structural model 2 of the Si(001)/SiO2 interface, Si dangling bond (backed by three Si, a centre of the Pb family) near the interface, distance from interface 1 into the Si: 1.1 Å
functional: r2SCAN meta-GGA
remark: one site in one model; the same calculation in HSE06 failed its lab check
transition level above valence band of Si (0/-1): 0.73 eV